## Mo2 S1 Se2 Te1 (C2/m, monoclinic)
r2SCAN+D3(BJ) results
V/N: 21.2 Å³/atom

## Cu3 Ga2 Y2 (C2/m, monoclinic)
PET-MAD-S 1.6 (machine-learned potential) results
V/N: 17.8 Å³/atom

## rock-salt AlP
LAK results
V/N: 16.0 Å³/atom

## NbNiAs (Pnma)
DFT-r2SCAN results
V/N: 14.1 Å³/atom

## Ca1 La2 Te3 (P3̄m1, trigonal)
DFT-PBEsol results
V/N: 32.1 Å³/atom

## Fe2Cu4Al5In3 (C2)
DFT-r2SCAN results
V/N: 15.7 Å³/atom

## half-Heusler TaCoSn (F-43m)
PET-OMat-S (machine-learned potential) results
V/N: 17.7 Å³/atom

## Ag1 C2 Nb4 Sn1 (P6̄m2, hexagonal)
DFT-PBEsol results
V/N: 15.2 Å³/atom